{"compound": "an extra B atom in amorphous Ta2N", "system": "in one cell, at the highest saddle of the easiest endless path, with nearby atoms N 2.13, Ta 2.15, Ta 2.19, Ta 2.26, Ta 2.31, Ta 2.63 Å away, without zero-point energy", "method": "r2SCAN", "remark": "not checked against measurements; a site's energy may be too low, if the glass itself settled; a most stable site has a host atom moved to another place, and a lower one may have been missed; for H in metallic glasses such barriers are mostly above the measured ones; a learned potential made the glass", "activation energy of diffusion [eV]": 3.87}
{"compound": "an extra Br atom in amorphous Ti37Al27C36", "system": "in one cell, at the highest saddle of the easiest endless path, with nearby atoms Al 2.44, Al 2.53, Ti 2.55, Ti 2.56, Ti 2.86, Ti 3.25 Å away, without zero-point energy", "method": "RPBE on rescaled r²SCAN geometries", "remark": "not checked against measurements; a site's energy may be too low, if the glass itself settled; a most stable site has a host atom moved to another place, and a lower one may have been missed; the chain of hops may not join up in DFT; for H in metallic glasses such barriers are mostly above the measured ones; a learned potential made the glass", "activation energy of diffusion [eV]": 2.25}
{"compound": "additional Br atom in a-TiSi", "system": "average over simulation cells, zero-point energy not included", "method": "r2SCAN", "remark": "not checked against measurements; a site's energy may be too low, if the glass itself settled; a most stable site has a host atom moved to another place, and a lower one may have been missed; a saddle's energy may be too low, if the glass itself settled; an unconverged hop may be higher; the chain of hops may not join up in DFT; for H in metallic glasses such barriers are mostly above the measured ones; a learned potential made the glass", "activation energy of diffusion [eV]": 3.07}
{"compound": "additional F atom in a-W4N", "system": "average over simulation cells, zero-point energy not included", "method": "PBEsol on rescaled r²SCAN geometries", "remark": "not checked against measurements; a most stable site has a host atom moved to another place, and a lower one may have been missed; an unconverged hop may be higher; the glass itself settled at a site, which makes this unsure; a cell of the glass isn't fully settled; the settled glass's own saddles weren't calculated, which makes the barrier unsure; for H in metallic glasses such barriers are mostly above the measured ones; a learned potential made the glass", "activation energy of diffusion [eV]": 2.48}
{"compound": "additional C atom in a-Ti47N33O20", "system": "average over simulation cells, zero-point energy not included", "method": "PBEsol on rescaled r²SCAN geometries", "remark": "not checked against measurements; a site's energy may be too low, if the glass itself settled; a most stable site has a host atom moved to another place, and a lower one may have been missed; an unconverged hop may be higher; the chain of hops may not join up in DFT; for H in metallic glasses such barriers are mostly above the measured ones; a learned potential made the glass", "activation energy of diffusion [eV]": 4.47}
{"compound": "additional Ar atom in a-WSi2", "system": "in one cell, at the highest saddle of the easiest endless path, with nearby atoms W 2.53, Si 2.72, Si 2.76, W 2.78 Å away, without zero-point energy", "method": "RPBE on rescaled r²SCAN geometries", "remark": "not checked against measurements; a site's energy may be too low, if the glass itself settled; a most stable site has a host atom moved to another place, and a lower one may have been missed; for H in metallic glasses such barriers are mostly above the measured ones; a learned potential made the glass", "activation energy of diffusion [eV]": 4.00}
{"compound": "additional He atom in a-Ti35Si22N43", "system": "average over simulation cells, zero-point energy not included", "method": "PBEsol on rescaled r²SCAN geometries", "remark": "not checked against measurements; the glass itself settled at a site, which makes this unsure; a most stable site has a host atom moved to another place, and a lower one may have been missed; a lowest site has an imaginary mode, so a lower one may exist; for H in metallic glasses such barriers are mostly above the measured ones; a learned potential made the glass", "activation energy of diffusion [eV]": 2.15}
{"compound": "additional Cl atom in a-Mo2C", "system": "in one cell, at the highest saddle of the easiest endless path, with nearby atoms Mo 2.22, Mo 2.29, Mo 2.29, Mo 2.48, Mo 2.62 Å away, without zero-point energy", "method": "r2SCAN", "remark": "not checked against measurements; a site's energy may be too low, if the glass itself settled; a most stable site has a host atom moved to another place, and a lower one may have been missed; an unconverged hop may be higher; for H in metallic glasses such barriers are mostly above the measured ones; a learned potential made the glass", "activation energy of diffusion [eV]": 4.52}